{"formula": "tetragonal Sc5SiSe4", "sg": "No. 87", "case": "(1 0 0) surface plane, 4.3 Å film", "xc": "optB88-vdW", "DOS near E_F (about ±0.2 eV) [states/eV per atom]": 0.610}
{"formula": "monoclinic Ba3Ga4Si2", "sg": "No. 12", "case": "neutral Si-site vacancy (V(Si)), 27-atom cell", "xc": "r²SCAN", "DOS near E_F (about ±0.4 eV) [states/eV per atom]": 0.499}
{"formula": "monoclinic MnFe2Pt8", "sg": "No. 12", "case": "(0 0 1) surface plane, 11.8 Å film", "xc": "HSE06", "remark": "doubtful: it includes the strain energy of another functional's geometry", "surface energy per unit area [J/m²]": 1.92}
{"formula": "triclinic Ba2SrIn2As4", "sg": "No. 2", "case": "neutral As-site vacancy (V(As)) (3-fold site), 36-atom cell", "xc": "HSE06", "calculated largest energy gap near the Fermi level [eV]": 0.273, "calculated energy gap between occupied and unoccupied states [eV]": 0.000}
{"formula": "orthorhombic Ba2Ti13O22", "sg": "No. 64", "xc": "HISS+SOC", "calculated largest energy gap near the Fermi level [eV]": 0.810, "calculated energy gap between occupied and unoccupied states [eV]": 0.810}
{"formula": "trigonal HfTa3Mn8", "sg": "No. 156", "xc": "AM05", "DOS near E_F (about ±0.4 eV) [states/eV per atom]": 1.272}
{"formula": "tetragonal CoCu2", "sg": "No. 139", "case": "(0 0 1) surface plane, 22.0 Å film", "xc": "r²SCAN", "total magnetic moment per atom [μB/atom]": 0.57}
{"formula": "tetragonal Mn2FeGe", "sg": "No. 123", "case": "Mn-site Cd (Cd(Mn)), 1 in 16", "xc": "PBEsol", "unit cell dimension a [angstrom]": 3.654, "lattice parameter c [angstrom]": 3.574, "average distance from the dopant site to its 12 nearest neighbors [angstrom]": 2.643, "relative change in mean atomic volume [%]": 2.601}
{"formula": "CaF2-type platinum dialuminide", "case": "(3 1 1) surface plane, 14.2 Å film", "xc": "PBEsol", "surface energy per unit area [J/m²]": 1.87}
{"formula": "hexagonal TaCrGaC", "sg": "No. 187", "case": "Ta-site Zr (Zr(Ta)), 1 in 8", "xc": "r²SCAN", "energy of substitution [eV]": -0.35}
{"formula": "orthorhombic Al2BAs3", "sg": "No. 44", "case": "(0 1 0) surface plane, 5.7 Å film", "xc": "optPBE-vdW", "electron affinity χ [eV]": 4.62}
{"formula": "rhombohedral Pd3NiSb8", "sg": "No. 148", "xc": "PBEsol+DMFT", "maximum dynamically screened moment of a d shell in the paramagnetic state [μB]": 0.027, "largest equal-time local magnetic moment of any d shell [μB]": 1.000}